Crystal, Case, Functional, Remark, Segregation energy from the same sort of site in bulk CoSi2 (negative if bound) (most stable site) [eV]
substitutional Cl on the Co sublattice at the Σ9 (221)[11̄0] symmetric tilt boundary in fluorite CoSi₂, solute coverage 0.79 atoms/nm², RPBE, not checked against measurements; the solute's site lies off the boundary plane, -0.06